Simulation summary

Calculations on Ca$_3$GeSe$_2$S$_2$ [Cm] with r2SCAN+rVV10 yield a donor level depth E$_C$ − E$_D$ (hydrogenic model) of 19.1 meV, an effective Bohr radius of a hydrogenic donor of 26.1 Å and an ε$_{static}$ (point-charge screening) of 14.3.

With r2SCAN+rVV10, we obtain for sodium scandium indium sulfide (Na$_2$ScInS$_4$) [R$\bar{3}$m] a donor level depth E$_C$ − E$_D$ (hydrogenic model) of 90.9 meV, an effective Bohr radius of a hydrogenic donor of 6.2 Å and an ε$_{static}$ (point-charge screening) of 13.0.

Calculations on mercury cadmium beryllium selenide (HgCdBe$_3$Se$_5$) [C222$_1$] with r2SCAN+rVV10 yield a donor level depth E$_C$ − E$_D$ (hydrogenic model) of 26.8 meV, an effective Bohr radius of a hydrogenic donor of 25.1 Å and an ε$_{static}$ (point-charge screening) of 10.7.

Calculations on lanthanum indium selenide (La$_3$InSe$_6$) [Cmc2$_1$] with r2SCAN+rVV10 yield a donor level depth E$_C$ − E$_D$ (hydrogenic model) of 101.9 meV, an effective Bohr radius of a hydrogenic donor of 5.3 Å and an ε$_{static}$ (point-charge screening) of 13.6.

With r2SCAN, we obtain for Ba2ZnS3 [Pnma] a donor level depth E$_C$ − E$_D$ (hydrogenic model) of 80.3 meV, an effective Bohr radius of a hydrogenic donor of 7.4 Å and an ε$_{static}$ (point-charge screening) of 12.6.

With r2SCAN+rVV10, we obtain for ZnGa$_2$GeAs$_4$ [I$\bar{4}$2m] a donor level depth E$_C$ − E$_D$ (hydrogenic model) of 3.6 meV, an effective Bohr radius of a hydrogenic donor of 142.6 Å and an ε$_{static}$ (point-charge screening) of 14.0.

With r2SCAN+rVV10, we obtain for stannite-type copper magnesium tin sulfide a donor level depth E$_C$ − E$_D$ (hydrogenic model) of 24.3 meV, an effective Bohr radius of a hydrogenic donor of 30.0 Å and an ε$_{static}$ (point-charge screening) of 9.9.

Calculations on CsAg2I3 [Cmcm] with r2SCAN+rVV10 yield a donor level depth E$_C$ − E$_D$ (hydrogenic model) of 89.91 meV, an effective Bohr radius of a hydrogenic donor of 11.3 Å and an ε$_{static}$ (point-charge screening) of 7.8.

Calculations on Ba2SrTeO6 [R-3] with r2SCAN yield a donor level depth E$_C$ − E$_D$ (hydrogenic model) of 39.68 meV, an effective Bohr radius of a hydrogenic donor of 11.2 Å and an ε$_{static}$ (point-charge screening) of 16.4.

Calculations on LiCa$_3$YMg$_3$S$_8$ [R$\bar{3}$m] with PBEsol yield a donor level depth E$_C$ − E$_D$ (hydrogenic model) of 40.9 meV, an effective Bohr radius of a hydrogenic donor of 12.0 Å and an ε$_{static}$ (point-charge screening) of 14.5.

With r2SCAN, we obtain for La(OH)$_2$F [P2$_1$/m] a donor level depth E$_C$ − E$_D$ (hydrogenic model) of 162.86 meV, an effective Bohr radius of a hydrogenic donor of 4.7 Å and an ε$_{static}$ (point-charge screening) of 10.5.

With r2SCAN, we obtain for chalcopyrite CuGaTe2 [I-42d] a donor level depth E$_C$ − E$_D$ (hydrogenic model) of 5.5 meV, an effective Bohr radius of a hydrogenic donor of 96.4 Å and an ε$_{static}$ (point-charge screening) of 13.6.

Calculations on MgIn$_2$Se$_2$S$_2$ [R$\bar{3}$m] with r2SCAN+rVV10 yield a donor level depth E$_C$ − E$_D$ (hydrogenic model) of 25.4 meV, an effective Bohr radius of a hydrogenic donor of 28.5 Å and an ε$_{static}$ (point-charge screening) of 10.0.

Calculations on Sr$_3$Ga$_3$Ge$_2$SbO$_{14}$ [P321] with r2SCAN yield a donor level depth E$_C$ − E$_D$ (hydrogenic model) of 57.2 meV, an effective Bohr radius of a hydrogenic donor of 10.8 Å and an ε$_{static}$ (point-charge screening) of 12.0.

Calculations on calcium magnesium selenide (CaMg$_4$Se$_5$) [I4/m] with r2SCAN+rVV10 yield a donor level depth E$_C$ − E$_D$ (hydrogenic model) of 20.1 meV, an effective Bohr radius of a hydrogenic donor of 20.0 Å and an ε$_{static}$ (point-charge screening) of 17.5.

With r2SCAN+rVV10, we obtain for strontium magnesium telluride (SrMgTe$_2$) [I4/mcm] a donor level depth E$_C$ − E$_D$ (hydrogenic model) of 35.0 meV, an effective Bohr radius of a hydrogenic donor of 14.2 Å and an ε$_{static}$ (point-charge screening) of 14.6.

With r2SCAN+rVV10, we obtain for Sn$_3$Se$_2$S [Pnma] a donor level depth E$_C$ − E$_D$ (hydrogenic model) of 4.8 meV, an effective Bohr radius of a hydrogenic donor of 50.0 Å and an ε$_{static}$ (point-charge screening) of 29.5.

With r2SCAN, we obtain for Ag$_2$Hg$_2$SiSe$_2$S$_3$ [C2] a donor level depth E$_C$ − E$_D$ (hydrogenic model) of 6.1 meV, an effective Bohr radius of a hydrogenic donor of 64.0 Å and an ε$_{static}$ (point-charge screening) of 18.5.

Calculations on CdBeSe2 [I-42d] with r2SCAN+rVV10 yield a donor level depth E$_C$ − E$_D$ (hydrogenic model) of 31.2 meV, an effective Bohr radius of a hydrogenic donor of 24.7 Å and an ε$_{static}$ (point-charge screening) of 9.3.

With r2SCAN, we obtain for Ag$_2$Hg$_2$SiSeS$_4$ [P2$_1$] a donor level depth E$_C$ − E$_D$ (hydrogenic model) of 10.5 meV, an effective Bohr radius of a hydrogenic donor of 45.8 Å and an ε$_{static}$ (point-charge screening) of 15.0.

Calculations on ZnGaAsTe [Pmn21] with r2SCAN+rVV10 yield a donor level depth E$_C$ − E$_D$ (hydrogenic model) of 7.0 meV, an effective Bohr radius of a hydrogenic donor of 84.2 Å and an ε$_{static}$ (point-charge screening) of 12.3.

Calculations on Rb$_2$SiO$_3$ (rubidium metasilicate) [Cmcm] with r2SCAN yield a donor level depth E$_C$ − E$_D$ (hydrogenic model) of 239.26 meV, an effective Bohr radius of a hydrogenic donor of 5.4 Å and an ε$_{static}$ (point-charge screening) of 6.2.

With r2SCAN+rVV10, we obtain for Cd2Sb3I [C2/c] a donor level depth E$_C$ − E$_D$ (hydrogenic model) of 15.3 meV, an effective Bohr radius of a hydrogenic donor of 29.0 Å and an ε$_{static}$ (point-charge screening) of 16.1.

Calculations on Ac$_2$O$_2$S [P$\bar{3}$m1] with r2SCAN+rVV10 yield a donor level depth E$_C$ − E$_D$ (hydrogenic model) of 42.91 meV, an effective Bohr radius of a hydrogenic donor of 12.0 Å and an ε$_{static}$ (point-charge screening) of 13.9.